Calculated properties

With HSEsol, we obtain for Ga₄Al₂PSb₅ in No. 156 (uniaxial [11̄00] strain of +0.75%) a calculated smallest direct gap of 0.347 eV.

Calculations on C₄H₇BrClNS₂ in No. 9 (under 1 GPa) with rVV10 yield a calculated smallest direct gap of 1.990 eV.

Calculations on Na₂PtC₆N₆ in No. 162 with HSE06 yield a calculated smallest direct gap of 7.289 eV.

With PBEsol, we obtain for Cs₃NaTe₄ (cesium sodium telluride) in No. 71 (remark: doubtful: the gap is so narrow that the bands may be crossed or inverted) a calculated smallest direct gap of 0.659 eV.